First-principles data

| Formula | Symmetry | System | Functional | Remark | Result |
|---|---|---|---|---|---|
| wurtzite zinc(II) oxide | - | In–H defect pair (In_Zn–H_i), total magnetic moment 1 μB for q = +1 and 0 μB for q = 0, metastable configuration at q = +1 | DD-r²SCAN | one charge is never the lowest (negative U); the pair isn't bound at some charges; such values missed their lab check | reorganization energy in charge state +1, from the optimized geometry of charge state 0 0.92 eV; S (q = +1, from the q = 0 geometry) 28; energy of the effective phonon mode at charge +1, 1D configuration coordinate for the +1/0 transition 28 meV; reorganization energy in charge state 0, from the optimized geometry of charge state +1 1.20 eV; S (q = 0, from the q = +1 geometry) 30; energy of the effective phonon mode at charge 0, 1D configuration coordinate for the +1/0 transition 37 meV |
| diamond cubic elemental silicon | - | B–Pt defect pair (B_Si–Pt_Si), N↑ − N↓ equivalent to 0 μB at q = +1 and 1 μB at q = 0 | DD-r²SCAN | such values missed their lab check | reorganization energy in charge state +1, from the optimized geometry of charge state 0 0.07 eV; S (q = +1, from the q = 0 geometry) 3.7; energy of the effective phonon mode at charge +1, 1D configuration coordinate for the +1/0 transition 19 meV; reorganization energy in charge state 0, from the optimized geometry of charge state +1 0.08 eV; S (q = 0, from the q = +1 geometry) 3.9; energy of the effective phonon mode at charge 0, 1D configuration coordinate for the +1/0 transition 20 meV |
| hexagonal lanthanum(III) oxide | P-3m1, trigonal | O self-interstitial (O_i), total magnetic moment 0 μB for q = +2 and 1 μB for q = +1, metastable configuration at q = +1 | DD-r²SCAN | one charge is never the lowest (negative U); from an extrapolated curve; such values missed their lab check | reorganization energy in charge state +2, from the optimized geometry of charge state +1 2.63 eV; reorganization energy in charge state +1, from the optimized geometry of charge state +2 4.34 eV |
| low quartz (silicon dioxide) | - | Al–H defect pair (Al_Si–H_i), N↑ − N↓ equivalent to 1 μB at q = -1 and 0 μB at q = -2 | HISS | one charge is never the lowest (negative U); the pair isn't bound at some charges; such values missed their lab check | reorganization energy in charge state -1, from the optimized geometry of charge state -2 2.81 eV; reorganization energy in charge state -2, from the optimized geometry of charge state -1 2.69 eV |
| w-aluminium nitride | - | Al-site Sr (Sr_Al), N↑ − N↓ equivalent to 2 μB at q = +1 and 1 μB at q = 0 | HISS | such values missed their lab check | reorganization energy in charge state +1, from the optimized geometry of charge state 0 0.90 eV; S (q = +1, from the q = 0 geometry) 20; energy of the effective phonon mode at charge +1, 1D configuration coordinate for the +1/0 transition 39 meV; reorganization energy in charge state 0, from the optimized geometry of charge state +1 0.92 eV; S (q = 0, from the q = +1 geometry) 19; energy of the effective phonon mode at charge 0, 1D configuration coordinate for the +1/0 transition 42 meV |
| C | Fd-3m | Ir on C's site, net spin 1 μB at charge 0 and 0 μB at charge -1 | HISS | such values missed their lab check | reorganization energy in charge state 0, from the optimized geometry of charge state -1 0.24 eV; S (q = 0, from the q = -1 geometry) 9.2; energy of the effective phonon mode at charge 0, 1D configuration coordinate for the 0/-1 transition 26 meV; reorganization energy in charge state -1, from the optimized geometry of charge state 0 0.28 eV; S (q = -1, from the q = 0 geometry) 9.8; energy of the effective phonon mode at charge -1, 1D configuration coordinate for the 0/-1 transition 29 meV |
| baddeleyite (zirconium oxide) | - | Zr-site Mn (Mn_Zr), N↑ − N↓ equivalent to 3 μB at q = 0 and 4 μB at q = -1 | DD-r²SCAN | such values missed their lab check | reorganization energy in charge state 0, from the optimized geometry of charge state -1 1.25 eV; S (q = 0, from the q = -1 geometry) 26; energy of the effective phonon mode at charge 0, 1D configuration coordinate for the 0/-1 transition 43 meV; reorganization energy in charge state -1, from the optimized geometry of charge state 0 1.42 eV; S (q = -1, from the q = 0 geometry) 31; energy of the effective phonon mode at charge -1, 1D configuration coordinate for the 0/-1 transition 41 meV |
| disilicon dinitride oxide (Si2N2O) | Cmc21, orthorhombic | Si-site Ti (Ti_Si), N↑ − N↓ equivalent to 1 μB at q = -1 and 2 μB at q = -2 | r²SCAN | one charge is never the lowest (negative U); the spin is unsure; one charge would lose its carrier to a band; such values missed their lab check | reorganization energy in charge state -1, from the optimized geometry of charge state -2 0.85 eV; S (q = -1, from the q = -2 geometry) 15; energy of the effective phonon mode at charge -1, 1D configuration coordinate for the -1/-2 transition 47 meV; energy of the effective phonon mode at charge -2, 1D configuration coordinate for the -1/-2 transition 42 meV; FWHM at 0 K of the luminescence from hole capture by a centre of charge -2 0.58 eV |
| zincblende gallium(III) arsenide | F-43m, cubic | Ga-site Rh (Rh_Ga), N↑ − N↓ equivalent to 2 μB at q = 0 and 3 μB at q = -1 | DD-r²SCAN | the spin is unsure; such values missed their lab check | reorganization energy in charge state 0, from the optimized geometry of charge state -1 0.13 eV; S (q = 0, from the q = -1 geometry) 8.7; energy of the effective phonon mode at charge 0, 1D configuration coordinate for the 0/-1 transition 14 meV; reorganization energy in charge state -1, from the optimized geometry of charge state 0 0.14 eV; S (q = -1, from the q = 0 geometry) 9.1; energy of the effective phonon mode at charge -1, 1D configuration coordinate for the 0/-1 transition 14 meV |
| alpha-Al2O3 | R-3c | Na on Al's site, net spin 1 μB at charge -1 and 0 μB at charge -2 | HSE06 | such values missed their lab check | reorganization energy in charge state -1, from the optimized geometry of charge state -2 1.03 eV; S (q = -1, from the q = -2 geometry) 14; energy of the effective phonon mode at charge -1, 1D configuration coordinate for the -1/-2 transition 60 meV; reorganization energy in charge state -2, from the optimized geometry of charge state -1 1.60 eV; S (q = -2, from the q = -1 geometry) 21; energy of the effective phonon mode at charge -2, 1D configuration coordinate for the -1/-2 transition 68 meV |
| beta-carborundum | - | Si-site vanadium, N↑ − N↓ equivalent to 0 μB at q = +1 and 1 μB at q = 0 | DD-r²SCAN | such values missed their lab check | reorganization energy in charge state +1, from the optimized geometry of charge state 0 0.35 eV; S (q = +1, from the q = 0 geometry) 4.0; energy of the effective phonon mode at charge +1, 1D configuration coordinate for the +1/0 transition 82 meV; reorganization energy in charge state 0, from the optimized geometry of charge state +1 0.36 eV; S (q = 0, from the q = +1 geometry) 4.1; energy of the effective phonon mode at charge 0, 1D configuration coordinate for the +1/0 transition 81 meV |
| indium gallium zinc oxide (InGaZnO4) | P2/m, monoclinic | Li–N defect pair (Li_Zn–N_O), cations ordered, O site, first shell of 2 Ga + 2 Zn with mean distance 1.99 Å, m_tot = 1 μB at q = +3 and 2 μB at q = +2, metastable (not lowest-energy) state at q = +2 | DD-r²SCAN | one charge is never the lowest (negative U); from an extrapolated curve; such values missed their lab check | reorganization energy in charge state +2, from the optimized geometry of charge state +3 1.37 eV; S (q = +2, from the q = +3 geometry) 45 |
| bixbyite indium sesquioxide | Ia-3, cubic | Hf–vacancy defect pair (Hf_In–V_O), In site in a shell of 6 O, mean radius 2.19 Å, charge states +3 and +2 with net moments of 0 μB and 1 μB respectively | HISS | the pair isn't bound at some charges; such values missed their lab check | reorganization energy in charge state +3, from the optimized geometry of charge state +2 0.97 eV; S (q = +3, from the q = +2 geometry) 35; energy of the effective phonon mode at charge +3, 1D configuration coordinate for the +3/+2 transition 23 meV; energy of the effective phonon mode at charge +2, 1D configuration coordinate for the +3/+2 transition 21 meV |
| wurtzite gallium(III) nitride | P63mc, hexagonal | P–F defect pair (P_N–F_i), total magnetic moment 0 μB for q = +3 and 1 μB for q = +2, metastable configuration at q = +2 | HISS | it has rearranged away from the named sites; one charge is never the lowest (negative U); such values missed their lab check | reorganization energy in charge state +3, from the optimized geometry of charge state +2 1.32 eV; S (q = +3, from the q = +2 geometry) 50; energy of the effective phonon mode at charge +3, 1D configuration coordinate for the +3/+2 transition 24 meV; energy of the effective phonon mode at charge +2, 1D configuration coordinate for the +3/+2 transition 26 meV; FWHM at 0 K of the luminescence from hole capture by a centre of charge +2 0.48 eV |
| HfZrO4 | Pc | Rh on Hf's site, net spin 1 μB at charge -2 and 0 μB at charge -3, in a metastable form at charge -3 | HSE06 | a lower electronic state was found; such values missed their lab check | reorganization energy in charge state -2, from the optimized geometry of charge state -3 1.32 eV; reorganization energy in charge state -3, from the optimized geometry of charge state -2 1.34 eV |
| zincblende boron nitride | - | B-site Cr (Cr_B), N↑ − N↓ equivalent to 3 μB at q = 0 and 4 μB at q = -1 | HSE06 | such values missed their lab check | reorganization energy in charge state 0, from the optimized geometry of charge state -1 0.56 eV; S (q = 0, from the q = -1 geometry) 7.6; energy of the effective phonon mode at charge 0, 1D configuration coordinate for the 0/-1 transition 62 meV; reorganization energy in charge state -1, from the optimized geometry of charge state 0 0.54 eV; S (q = -1, from the q = 0 geometry) 7.3; energy of the effective phonon mode at charge -1, 1D configuration coordinate for the 0/-1 transition 61 meV |